{"compound": "HfSe2", "system": "sheet", "method": "PBEsol", "CBM depth below vacuum [eV]": 5.02}
{"compound": "Cu2NCl(100) surface", "space_group": "C2", "system": "film thickness 4.7 Å", "method": "PBEsol", "CBM depth below vacuum [eV]": 6.30}
{"compound": "LiGaS2(110) surface", "space_group": "I-42d", "system": "film thickness 4.0 Å", "method": "HSE06@PBE", "CBM depth below vacuum [eV]": 3.04}
{"compound": "ordered In0.5Ga0.5S0.5Se0.5", "space_group": "Cm", "system": "2D slab, 1 monolayer", "method": "r2SCAN+D3(BJ)", "CBM depth below vacuum [eV]": 4.06}
{"compound": "beta-Sn3N4(0001) surface", "system": "film thickness 3.5 Å", "method": "LDA", "CBM depth below vacuum [eV]": 5.27}
{"compound": "ordered Al0.25Ga0.75As(010) surface", "space_group": "Cm", "system": "film thickness 6.0 Å", "method": "LDA", "CBM depth below vacuum [eV]": 4.75}
{"compound": "HfPt2Se5Te", "space_group": "Cm", "system": "(010) surface, 3.8 Å film", "method": "PBEsol", "CBM depth below vacuum [eV]": 4.93}
{"compound": "CdIn2Se4(101) surface", "space_group": "I-42m", "system": "film thickness 15.9 Å", "method": "PBEsol", "CBM depth below vacuum [eV]": 5.01}
{"compound": "AgInI4", "space_group": "P2/m", "system": "sheet, 3 layers", "method": "r2SCAN", "CBM depth below vacuum [eV]": 5.00}
{"compound": "LiOH", "space_group": "P4/nmm", "system": "2D slab, 3-layer", "method": "rev-vdW-DF2", "CBM depth below vacuum [eV]": 1.51}
{"compound": "ZnS", "space_group": "P42/mnm", "system": "(001) surface, 7.6 Å film", "method": "r2SCAN", "CBM depth below vacuum [eV]": 3.28, "experimental value": "ZnS (cubic, F-43m): electron affinity = 3.9 eV (298 K)"}
{"compound": "tetragonal YOCl(100) surface", "space_group": "P4/nmm", "system": "film thickness 5.9 Å", "method": "PBE", "CBM depth below vacuum [eV]": 3.24}